Calculated properties

Calculations on InSb with SCAN yield an a-axis lattice constant of 6.528 Å. When it is measured, a = 6.48 Å (cubic).